Simulation summary

DFT-r2SCAN gives CaThB₂N₂ (space group Amm2) a heat of formation of -1.18 eV per atom.
DFT-r2SCAN predicts that NaNbTeS (space group P2₁/m) has a heat of formation of -1.09 eV per atom.
r²SCAN+U gives Na₂MgNi₃O₈ (space group C2/m) a heat of formation of -1.37 eV per atom.
r²SCAN+rVV10 predicts that PTeO₄F (space group Ima2) has a heat of formation of -1.92 eV per atom.
r²SCAN+rVV10 gives NbSeS₃ (space group P1̄) a heat of formation of -0.73 eV per atom.
DFT-r2SCAN gives NaHfRuH₆ (space group R3) a heat of formation of -0.29 eV per atom.
DFT-r2SCAN predicts that SrPd₂Ag₄ (space group I4/mmm) has a heat of formation of -0.23 eV per atom.
r²SCAN+rVV10 gives KLiHfS₃ (space group Cmcm) a heat of formation of -1.73 eV per atom.
r²SCAN+rVV10 gives Li₂Ca₂S₃ (space group R3̄m) a heat of formation of -2.06 eV per atom.
DFT-r2SCAN predicts that C15 CaIr₂ has a heat of formation of -0.52 eV per atom.
r²SCAN+rVV10 predicts that stibioclaudetite (SbAsO₃) has a heat of formation of -1.35 eV per atom.
DFT-PBEsol predicts that LiGe₂N₃ (space group Cmc2₁) has a heat of formation of -0.43 eV per atom.
DFT-r2SCAN gives RuB (space group Cmcm) a heat of formation of -0.13 eV per atom.
DFT-r2SCAN predicts that CaTh(AsO₄)₂ (space group I4̄m2) has a heat of formation of -2.55 eV per atom.
DFT-r2SCAN predicts that PbLuCuSe₃ (space group Cmcm) has a heat of formation of -1.14 eV per atom.
DFT-r2SCAN gives GaAlSiO₄ (space group Pna2₁) a heat of formation of -2.61 eV per atom.
DFT-r2SCAN predicts that C15 TaBe₂ has a heat of formation of -0.22 eV per atom.
DFT-r2SCAN predicts that NaYTl₂ (space group Fm3̄m) has a heat of formation of -0.32 eV per atom.
DFT-r2SCAN gives Zr₂RuCu (space group Fm3̄m) a heat of formation of -0.38 eV per atom.
r²SCAN+rVV10 predicts that Rb₂TeI₂Cl₄ (space group P1̄) has a heat of formation of -1.30 eV per atom.
DFT-r2SCAN predicts that NaCuO2 (space group C2/m) has a heat of formation of -1.16 eV per atom.
r²SCAN+rVV10 gives stannite-type Cu₂HgGeTe₄ a heat of formation of -0.12 eV per atom.
DFT-r2SCAN gives Li₂CaAs₂ (space group I4/mmm) a heat of formation of -0.94 eV per atom.
DFT-r2SCAN gives Ca₅TlGe₂ (space group I4/mcm) a heat of formation of -0.65 eV per atom.